[r2SCAN+U] NiSnO3 (R3c, rhombohedral), temperature: 300 (remark: without scattering by spins): largest eigenvalue of κ_lat (r2SCAN+U, phonon BTE, T = 300 K) = 21.66 W/mK, orientation-averaged κph at 300 K with all elements monoisotopic (Boltzmann transport, r2SCAN with a Hubbard U correction) = 20.06 W/mK, BTE-calculated LTC along the a axis at 300 K using r2SCAN+U = 18.58 W/mK, κ_lat,b (300 K, BTE, r²SCAN+U) = 18.58 W/mK, c-axis lattice thermal conductivity at 300 K from the Boltzmann transport equation with r2SCAN+U = 21.66 W/mK
[r2SCAN+U] NiCr2O7 (P21, monoclinic), temperature: 300 (remark: without scattering by spins): largest eigenvalue of κ_lat (r2SCAN+U, phonon BTE, T = 300 K) = 2.22 W/mK, orientation-averaged κph at 300 K with all elements monoisotopic (Boltzmann transport, r2SCAN with a Hubbard U correction) = 1.70 W/mK, BTE-calculated LTC along the a axis at 300 K using r2SCAN+U = 1.95 W/mK, κ_lat,b (300 K, BTE, r²SCAN+U) = 1.38 W/mK, c-axis lattice thermal conductivity at 300 K from the Boltzmann transport equation with r2SCAN+U = 1.96 W/mK
[r2SCAN+U] Cs2Mo4O13 (R3, rhombohedral), temperature: 300: largest eigenvalue of κ_lat (r2SCAN+U, phonon BTE, T = 300 K) = 1.78 W/mK, orientation-averaged κph at 300 K with all elements monoisotopic (Boltzmann transport, r2SCAN with a Hubbard U correction) = 1.37 W/mK, four-phonon contribution to the total scattering rate of heat-carrying phonons at 300 K (BTE, r2SCAN+U) = 12.0 %, thermal-conductivity-weighted median phonon mean free path Λ50 at 300 K (Boltzmann transport, r2SCAN with Hubbard U) = 12.1 nm, BTE-calculated LTC along the a axis at 300 K using r2SCAN+U = 1.78 W/mK, κ_lat,b (300 K, BTE, r²SCAN+U) = 1.78 W/mK
[r2SCAN+U] BeWO4 (I41/amd, tetragonal), temperature: 300: largest eigenvalue of κ_lat (r2SCAN+U, phonon BTE, T = 300 K) = 24.27 W/mK, orientation-averaged κph at 300 K with all elements monoisotopic (Boltzmann transport, r2SCAN with a Hubbard U correction) = 23.07 W/mK, four-phonon contribution to the total scattering rate of heat-carrying phonons at 300 K (BTE, r2SCAN+U) = 2.0 %, thermal-conductivity-weighted median phonon mean free path Λ50 at 300 K (Boltzmann transport, r2SCAN with Hubbard U) = 89.8 nm, BTE-calculated LTC along the a axis at 300 K using r2SCAN+U = 24.27 W/mK, κ_lat,b (300 K, BTE, r²SCAN+U) = 24.27 W/mK
[r2SCAN+U] LaTiRuO6 (P6322), temperature: 300 (remark: without scattering by spins): largest eigenvalue of κ_lat (r2SCAN+U, phonon BTE, T = 300 K) = 5.82 W/mK, orientation-averaged κph at 300 K with all elements monoisotopic (Boltzmann transport, r2SCAN with a Hubbard U correction) = 5.77 W/mK, BTE-calculated LTC along the a axis at 300 K using r2SCAN+U = 5.82 W/mK, κ_lat,b (300 K, BTE, r²SCAN+U) = 5.82 W/mK, c-axis lattice thermal conductivity at 300 K from the Boltzmann transport equation with r2SCAN+U = 5.59 W/mK
[r2SCAN+U] MgMnAl2O6 (R3), temperature: 300 (remark: without scattering by spins): largest eigenvalue of κ_lat (r2SCAN+U, phonon BTE, T = 300 K) = 26.43 W/mK, orientation-averaged κph at 300 K with all elements monoisotopic (Boltzmann transport, r2SCAN with a Hubbard U correction) = 23.79 W/mK, BTE-calculated LTC along the a axis at 300 K using r2SCAN+U = 22.19 W/mK, κ_lat,b (300 K, BTE, r²SCAN+U) = 22.19 W/mK, c-axis lattice thermal conductivity at 300 K from the Boltzmann transport equation with r2SCAN+U = 26.43 W/mK
[r2SCAN+U] NiPtO3 (R3c, rhombohedral), temperature: 300 (remark: without scattering by spins): largest eigenvalue of κ_lat (r2SCAN+U, phonon BTE, T = 300 K) = 47.94 W/mK, orientation-averaged κph at 300 K with all elements monoisotopic (Boltzmann transport, r2SCAN with a Hubbard U correction) = 44.08 W/mK, BTE-calculated LTC along the a axis at 300 K using r2SCAN+U = 41.21 W/mK, κ_lat,b (300 K, BTE, r²SCAN+U) = 41.21 W/mK, c-axis lattice thermal conductivity at 300 K from the Boltzmann transport equation with r2SCAN+U = 47.94 W/mK
[r2SCAN+U] MgNiO2 (P4/mmm, tetragonal), temperature: 300, grain: 20 (remark: without scattering by spins): largest eigenvalue of κ_lat (r2SCAN+U, phonon BTE, T = 300 K) = 46.79 W/mK, orientation-averaged κph at 300 K with all elements monoisotopic (Boltzmann transport, r2SCAN with a Hubbard U correction) = 48.01 W/mK, BTE-calculated LTC along the a axis at 300 K using r2SCAN+U = 46.79 W/mK, κ_lat,b (300 K, BTE, r²SCAN+U) = 46.79 W/mK, c-axis lattice thermal conductivity at 300 K from the Boltzmann transport equation with r2SCAN+U = 42.57 W/mK
[r2SCAN+U] Co3Mn7O11 (P21, monoclinic), temperature: 300 (remark: without scattering by spins): largest eigenvalue of κ_lat (r2SCAN+U, phonon BTE, T = 300 K) = 2.89 W/mK, orientation-averaged κph at 300 K with all elements monoisotopic (Boltzmann transport, r2SCAN with a Hubbard U correction) = 2.22 W/mK, BTE-calculated LTC along the a axis at 300 K using r2SCAN+U = 2.09 W/mK, κ_lat,b (300 K, BTE, r²SCAN+U) = 2.89 W/mK, c-axis lattice thermal conductivity at 300 K from the Boltzmann transport equation with r2SCAN+U = 1.67 W/mK
[r2SCAN+U] ZnNiO2 (P4/mmm, tetragonal), temperature: 300 (remark: without scattering by spins): largest eigenvalue of κ_lat (r2SCAN+U, phonon BTE, T = 300 K) = 20.41 W/mK, orientation-averaged κph at 300 K with all elements monoisotopic (Boltzmann transport, r2SCAN with a Hubbard U correction) = 20.16 W/mK, BTE-calculated LTC along the a axis at 300 K using r2SCAN+U = 20.41 W/mK, κ_lat,b (300 K, BTE, r²SCAN+U) = 20.41 W/mK, c-axis lattice thermal conductivity at 300 K from the Boltzmann transport equation with r2SCAN+U = 18.56 W/mK
[r2SCAN+U] NaCuO2 (Pnnm, orthorhombic), temperature: 300: largest eigenvalue of κ_lat (r2SCAN+U, phonon BTE, T = 300 K) = 35.90 W/mK, orientation-averaged κph at 300 K with all elements monoisotopic (Boltzmann transport, r2SCAN with a Hubbard U correction) = 15.58 W/mK, four-phonon contribution to the total scattering rate of heat-carrying phonons at 300 K (BTE, r2SCAN+U) = 12.8 %, thermal-conductivity-weighted median phonon mean free path Λ50 at 300 K (Boltzmann transport, r2SCAN with Hubbard U) = 18.7 nm, BTE-calculated LTC along the a axis at 300 K using r2SCAN+U = 4.83 W/mK, κ_lat,b (300 K, BTE, r²SCAN+U) = 5.67 W/mK
[r2SCAN+U] delafossite AgCoO2 (R-3m), temperature: 300: largest eigenvalue of κ_lat (r2SCAN+U, phonon BTE, T = 300 K) = 97.57 W/mK, orientation-averaged κph at 300 K with all elements monoisotopic (Boltzmann transport, r2SCAN with a Hubbard U correction) = 80.24 W/mK, four-phonon contribution to the total scattering rate of heat-carrying phonons at 300 K (BTE, r2SCAN+U) = 10.0 %, thermal-conductivity-weighted median phonon mean free path Λ50 at 300 K (Boltzmann transport, r2SCAN with Hubbard U) = 100.5 nm, BTE-calculated LTC along the a axis at 300 K using r2SCAN+U = 97.57 W/mK, κ_lat,b (300 K, BTE, r²SCAN+U) = 97.57 W/mK